Computed values

Crystal	Functional	Remark	Thermochemical threshold E_th(0 K) [eV]
the gas-phase ion-pair formation e⁻ + Hf(GeH3)Cl3 → Hf(GeH3)Cl2⁺ + Cl⁻ + e⁻	CCSD(T)//ωB97X-D3(BJ)	not checked against measurements	9.27